Computed values

BaAgPS4 in I-4 / PBEsol+D3 (remark: doubtful: it relaxed to a cell whose proportions differ from the given one's by over 8%) / softest optical mode frequency at q = 0 (negative if unstable) -47.41 cm^-1